[r²SCAN] F at the Σ11 (113)[11̄0] symmetric tilt grain boundary of fcc Cu, on a Cu site at a distance of 1.2 Å from the grain boundary plane, 1 solute atom per 0.85 nm² of boundary (remark: this method missed its lab check): E_seg relative to a substitutional site in bulk Cu (negative if bound) = -0.47 eV